DFT results

Off-center F on Rh's site in RhAl in Pm-3m was studied in PBEsol (remark: not checked against measurements), where its ΔEf relative to the most stable F site (Rh-rich limit set by E_f = 0 for a native defect) equals 0.61 eV, its ΔEf relative to the most stable F site (Al-rich limit set by E_f = 0 for a native defect) equals 0.00 eV and its defect formation energy relative to the lowest-energy F site, with chemical potentials halfway between their extremes equals 0.00 eV.

Within r²SCAN, the F interstitial (F_i) in CuAl2 (copper dialuminide) in I4/mcm (remark: not checked against measurements) is found to have a ΔEf relative to the most stable F site (Cu-rich limit set by E_f = 0 for a native defect) of 0.00 eV, a ΔEf relative to the most stable F site (Al-rich limit set by E_f = 0 for a native defect) of 0.00 eV and a defect formation energy relative to the lowest-energy F site, with chemical potentials halfway between their extremes of 0.00 eV.

Fluorine displaced off-center from the silicon lattice site in TiSi2 (titanium disilicide) in Cmcm (Si 4c site with nearest-neighbor Si at 2.38 Å) was studied in PBEsol (remark: not checked against measurements), where its ΔEf relative to the most stable F site (Ti-rich limit set by E_f = 0 for a native defect) equals 0.00 eV, its ΔEf relative to the most stable F site (Si-rich limit set by E_f = 0 for a native defect) equals 1.13 eV and its defect formation energy relative to the lowest-energy F site, with chemical potentials halfway between their extremes equals 0.00 eV.